{"formula": "Na3NO3Se", "sg": "#161", "xc": "M06-2X", "theoretical E_gap [eV]": 6.46}
{"formula": "Ru2CoPt4Ti", "sg": "P4/mmm", "xc": "HSE", "remark": "not the ground state", "theoretical E_gap [eV]": 0.00}
{"formula": "DyCu2Si2", "sg": "#139", "xc": "r²SCAN", "theoretical E_gap [eV]": 0.00}
{"formula": "La8As2Te4SeS", "sg": "#12", "xc": "GGA-PBEsol", "theoretical E_gap [eV]": 0.00}